crystal	symmetry	system	functional	result	experimental value
SiO2 (silica)	I4_1/amd	relaxed from anatase	RS-DDH	theoretical VBM–CBM gap 9.92 eV	SiO2 (amorphous, fused silica): band gap 9.0 eV (298 K)
Rh2TaMg	Fm-3m	-	DFT-HSE06	theoretical VBM–CBM gap 0.00 eV	-
CdCu4Ti	F-43m	-	DFT (LDA)	theoretical VBM–CBM gap 0.00 eV	-
PdAu2Sn4	R-3m	-	DFT-r2SCAN	density of states within about 0.2 eV of the Fermi energy 0.404 states/eV per atom	-